| compound | system | method | remark | ionization energy [eV] |
|---|---|---|---|---|
| Ge4S3Se | two-dimensional crystal | r2SCAN+rVV10 | - | 4.75 |
| WMoSe4 | sheet | DFT (r2SCAN) | - | 5.45 |
| Bi3GaSe3Te3 | sheet | WC | doubtful | 5.50 |
| InI | two-dimensional crystal, +1.6% equibiaxial in-plane strain | DFT (r2SCAN) | - | 4.96 |
| BiSbIBr5 | two-dimensional crystal, +0.75% equibiaxial in-plane strain | DFT (PBE) | doubtful | 6.82 |
| InSb3Te6 | two-dimensional crystal | DFT (r2SCAN) | doubtful | 4.97 |
| In3Ga3S2Se4 | two-dimensional crystal | PBE+D4 | doubtful | 6.01 |
| MoTe2 | two-dimensional crystal | RPBE | - | 4.79 |
| AlBSb2 | two-dimensional crystal | PBEsol+SOC | - | 4.87 |
| HfSe3 | two-dimensional crystal | DFT (PBEsol) | - | 5.18 |
| SnBiSbS4 | sheet | DFT (r2SCAN) | doubtful | 6.00 |
| BiSbTe3 | two-dimensional crystal | hybrid DFT (HSE06) | doubtful | 5.43 |